Calculated properties

DFT (r2SCAN) run on EuSiN2 in No. 14 finished: E_form = -1.38 eV/atom
r2SCAN+rVV10 run on Bi3B4Br5(1 0 -1) in No. 1 (remark: perhaps lowered by a distortion) finished: surface energy = 0.20 J/m^2
DFT (r2SCAN) run on ZnGeTeO6 in No. 149 finished: magnetic moment per atom = 0.00 Bohr magnetons per atom
r2SCAN+rVV10 run on AcNbO4(1 1 -1) in No. 13 finished: surface energy = 0.85 J/m^2
DFT (r2SCAN) run on CoTeSe in No. 198 finished: G = 51 GPa, elastic modulus (E) = 124 GPa
r2SCAN+rVV10 run on Hg3Cd8RuTe8Se4 in No. 8 finished: mean atomic volume = 32.2 Å³/atom
RPA on RPBE's orbitals, for r2SCAN+rVV10's lowest face run on La2Th in No. 139 finished: surface energy γ (RPA) = 0.79 J/m^2
DFT (r2SCAN) run on SrHfN2 in No. 129 finished: energy relative to competing phases = -93 meV atom⁻¹